Q: What does r2SCAN+rVV10 give for bixbyite Gd<sub>2</sub>O<sub>3</sub>(110) deposited on cubic Y<sub>2</sub>O<sub>3</sub>(110)?
A: The work of separation is 3.05 J m-2, the shortest film–substrate distance is 2.25 angstrom and the interface dipole Δ is -0.24 eV.

Q: What does r2SCAN+rVV10 give for Pbca ZnSb(100) on I4/mmm Sr3Ti2O7(001)?
A: The work of separation is 0.41 J m-2, the shortest film–substrate distance is 2.14 angstrom and the interface dipole Δ is 2.13 eV.